Simulation summary

The reaction O-H* + InMe3 → O-InMe2* + CH4 (first ligand exchange) on α-cristobalite SiO2(101) with 4.9 Q3 silanols (single Si-OH) per nm² (1.63 nm² slab cell) was studied in RPBE//r2SCAN+rVV10 (remark: r2SCAN+rVV10 missed its lab check on barriers), where its activation barrier (from the adsorbed state) equals 0.65 eV, its transition-state energy (relative to the separated reactants) equals 0.69 eV, its reverse barrier (from the adsorbed products) equals 1.74 eV and its overall barrier (largest rise from any state to a later one, desorption included) equals 0.69 eV.